Calculated properties

Formula & Space group & Case & Theory & Result \\
\hline
Li2TlAsS4 & I-42m & (100) surface plane, 16.5 Å film & TM & ionization energy 5.9 eV \\
Si & P2221 & As substituting for Si (site 7 of 7), 1 in 36 & r2SCAN & substitutional energy 0.6 eV \\